Computed values

hybrid DFT (HSE06) predicts that the Cd_Ga-Fe_Ga associate in GaN (charge 0, spin 2, about C1 symmetry, nucleus: Ga with 4 N at 1.93 to 1.95 Å, 3.23 Å from the atom with the most spin) (remark: the isotropic part lacks core polarization) has a ⁶⁹Ga isotropic hyperfine coupling of 22.2 MHz and a ⁶⁹Ga anisotropic hyperfine parameter b (A∥ = a + 2b) of 1.83 MHz.
PBEsol on HSE06 geometries gives the Ca_Ga-Ge_Ga associate in monoclinic Ga2O3 (charge +1, spin 1/2, on the Ga site with 4 O at a mean 1.84 Å and the Ga site with 6 O at a mean 2.00 Å, about C1 symmetry, nucleus: Ga with 4 O at 1.81 to 1.91 Å, 1.91 Å from the atom with the most spin) (remark: the isotropic part lacks core polarization) a ⁶⁹Ga isotropic hyperfine coupling of -57.1 MHz and a ⁶⁹Ga anisotropic hyperfine parameter b (A∥ = a + 2b) of 1.32 MHz.
DD-PBE0 on HSE06 geometries predicts that Ga on Al's site next to Si on Al's site in alpha-Al2O3 [R-3c] (charge 0, spin 1/2, about C3 symmetry, nucleus: Ga with 3 O at 1.96 Å, part of the defect and with the most spin) (remark: this charge is never the stable one; the isotropic part lacks core polarization) has a ⁶⁹Ga isotropic hyperfine coupling of 9267 MHz and a ⁶⁹Ga anisotropic hyperfine parameter b (A∥ = a + 2b) of 7.41 MHz.
PBEsol on HSE06 geometries predicts that the Ga_As-Si_As associate in GaAs (charge +1, spin 1, about Cs symmetry, nucleus: Ga with 3 As at 2.42 to 2.45 Å and 1 Ga at 2.55 Å, 2.55 Å from the atom with the most spin, mean of 2 alike) (remark: the ground state is unsure; a mean over unlike nuclei or directions; not a gapped ground state in this method; the isotropic part lacks core polarization) has a ⁶⁹Ga isotropic hyperfine coupling of 66.9 MHz and a ⁶⁹Ga anisotropic hyperfine parameter b (A∥ = a + 2b) of 22.2 MHz.
PBEsol on HSE06 geometries gives the Zn_Ga-H_i associate in GaP (charge -1, spin 1/2, about Cs symmetry, nucleus: Ga with 4 P at 2.37 to 2.58 Å, with the most spin) (remark: this charge is never the stable one; the isotropic part lacks core polarization) a ⁶⁹Ga isotropic hyperfine coupling of 1478 MHz and a ⁶⁹Ga anisotropic hyperfine parameter b (A∥ = a + 2b) of 48.5 MHz.